Ta4NbC5 (space group C2/m), Ti substituting for Ta (site 2 of 2), 1 in 12 by DFT-r2SCAN -> unit-cell edge length a 10.46 Å, lattice parameter b 3.156 Å, cell parameter along the c axis 7.734 Å, mean distance between the dopant and its 6 nearest neighbours 2.215 Å, per-atom volume change ΔV/V0 -0.532 %
Ca2PbSnO6 (space group C2/m) by DFT-PBE -> computed band-gap energy 0.91 eV
PtIn2 (space group Fm-3m), (111) surface, 14.7 Å film by DFT-PBE -> work function 4.07 eV
2H-BaMnO3 (space group P6_3/mmc) by DFT-PBEsol (remark: not the ground state; doubtful: it includes the strain energy of another functional's geometry) -> enthalpy of formation -2.49 eV/atom